| Crystal | Space group | System | experiment | Theory | Remark | Result |
|---|---|---|---|---|---|---|
| MnCo4Zn2 | Cmmm | - | - | r2SCAN + spin-orbit coupling | - | magnetic anisotropy constant 0.010 MJ/m³; magnetic anisotropy energy 0.0011 meV per magnetic atom |
| K4Nb8SiO18(PO4)4 | P-4m2 | Si on Nb's site, site 4i at 0.32 0.32 0.5, in the growth that favours it most | - | r2SCAN with HSE06 band edges | By its imaginary polar vibration the perfect crystal would distort at 0 K, and these numbers are for the undistorted form | formation energy with Fermi level at valence band top (charge -1) 2.92 eV |
| Cr3Co2N | P4_132, #213 | - | - | r2SCAN + spin-orbit coupling | - | orbital moments (spins along b, Cr) -0.009 μB; orbital moments (spins along a, Cr) -0.011 μB |
| V2GeN | P6_3/mmc, #194 | - | - | r2SCAN + spin-orbit coupling | - | magnetic anisotropy constant -0.016 MJ/m³; magnetic anisotropy energy -0.0024 meV per magnetic atom |
| TlNdP4O12 | P2_1/c, #14 | - | - | DFT (r2SCAN) | 4f levels left out | calculated band gap with spin-orbit coupling 5.35 eV; calculated least direct gap with spin-orbit coupling 5.41 eV |
| ordered Mg0.5Zn0.5Pt | P4/mmm, #123 | - | - | DFT (r2SCAN) | - | field gradient Vzz (Pt) 19.3 ×10²¹ V/m²; field gradient's asymmetry (Pt) 0.00 |
| Ba2BiMnS5 | Cmc2_1, #36 | - | - | r2SCAN+rVV10 | - | rms displacement at 298 K (Ba, a) 0.090 Å; rms displacement at 298 K (Ba, b) 0.117 Å; rms displacement at 298 K (Ba, c) 0.110 Å; rms displacement at 298 K (Bi, a) 0.110 Å; rms displacement at 298 K (Bi, b) 0.106 Å; rms displacement at 298 K (Bi, c) 0.113 Å |
| SnBi2Po4 | R-3m, #166 | - | - | r2SCAN+rVV10 | - | states at Fermi level with spin-orbit coupling 0.09 per eV per atom |
| Y2Cr2Ni15 | R-3m, #166 | - | - | DFT (r2SCAN) | - | states at the Fermi level per eV per atom of its element (Y 4d) 0.27; states at the Fermi level per eV per atom of its element (Cr 3d) 0.84; states at the Fermi level per eV per atom of its element (Ni 3d) 0.96 |
| MgCu2 | Fd-3m | - | shear modulus = 36 GPa (Voigt average from measured stiffnesses), C11 = 125 GPa, C12 = 71.7 GPa | DFT (LDA) | - | isotropic shear modulus 45.5 GPa; isotropic Young's modulus 121 GPa; isotropic Poisson's ratio 0.328; elastic constant C11 163 GPa; elastic constant C12 93.7 GPa; elastic constant C13 93.7 GPa |
| FrUS2 | P6_3/mmc, #194 | - | - | r2SCAN+rVV10 | - | volume 30.8 Å³ per atom |
| Mg2Rh3Te | P-3m1, #164 | - | - | DFT (r2SCAN) | - | Curie temperature 153 K; mean field temperature 201 K; Curie Weiss temperature 201 K; spin wave stiffness 878 meV Å²; exchange stiffness 3.4 pJ/m |
| Sr10(PO4)6S | P-3, #147 | absolute temperature 300 K | - | DFT (r2SCAN) | - | four phonon percent of heat carrying phonons scattering 24; tunnelling percent of conductivity 37 |
| SrLaPd | C2/m, #12 | - | - | DFT (r2SCAN) | - | mean Bader charge (Sr) 1.06 e; mean Bader charge (La) 0.79 e; mean Bader charge (Pd) -1.79 e |
| V2Co2Zn | P4/mbm, #127 | - | - | r2SCAN + spin-orbit coupling | - | orbital moments (spins along c, Co) 0.030 μB; orbital moments (spins along a, Co) 0.029 μB |
| CsIrTeO6 | Imma | - | - | r2SCAN shifted to the HSE06 gap | - | direct absorption at 589 nm 44 per μm |
| Cs2RbHg3F12 | C2 | - | - | r2SCAN shifted to the HSE06 gap | - | direct absorption at 589 nm 16 per μm |
| Ca2Mg(PO4)2·2H2O | P-1, #2 | vanadium atom occupying a Mg lattice site | - | r2SCAN with HSE06 band edges | - | transition level above valence band (+3/+2) 0.64 eV; transition level below conduction band (+3/+2) 6.83 eV; transition level above valence band (+2/+1) 1.77 eV; transition level below conduction band (+2/+1) 5.70 eV; transition level above valence band (+1/0) 3.59 eV; transition level below conduction band (+1/0) 3.89 eV |
| Tb4MgIr | F-43m, #216 | Mössbauer signal from 193Ir nuclei | - | DFT (r2SCAN) | - | quadrupole splitting (Ir) 4.38 mm/s; field gradient Vzz (Ir) 28.4 ×10²¹ V/m²; field gradient's asymmetry (Ir) 0.00 |
| Nb2FeRh9 | P4/mmm | - | - | r2SCAN + spin-orbit coupling | - | orbital moments (spins along c, Nb) 0.002 μB; orbital moments (spins along c, Fe) 0.060 μB; orbital moments (spins along a, Nb) 0.001 μB; orbital moments (spins along a, Fe) 0.059 μB |
| Nb6VCr | I4/mmm, #139 | - | - | DFT (r2SCAN) | - | Curie temperature 134 K; mean field temperature 174 K; Curie Weiss temperature 71 K; magnon bandwidth 118 meV |
| ordered BeSiAs1.5P0.5 | C2, #5 | - | - | DFT (r2SCAN) | - | hole polaron mass 0.39 m_e |
| CaTi2O5 | Pbam, #55 | Nb atom occupying a Ti lattice site, 4h position, fractional coordinates 0.12, 0.64, 0.5, optimal growth conditions for forming this defect | - | r2SCAN with HSE06 band edges | further charges may be stable | formation energy with Fermi level in mid gap -1.50 eV |
| 6H-perovskite Ba3NdRu2O9 | P6_3/mmc, #194 | neutral Ru vacancy, Ru-rich | - | DFT (r2SCAN) | ends as another defect, in which one Nd atom has moved into the empty site | formation energy 4.45 eV |